DFT results

| crystal | symmetry | functional | result |
|---|---|---|---|
| Li2S2SiTe2Zn | C2 | DFT-PBEsol | volume 22.8 Å³ per atom |
| MgZrCuAg | F-43m | DFT-PBEsol | lowest optical phonon at the zone centre (negative if imaginary) 104.6 cm⁻¹; electron-phonon coupling constant λ 0.279; electrons' mean free path at 300 K 8.408 nm |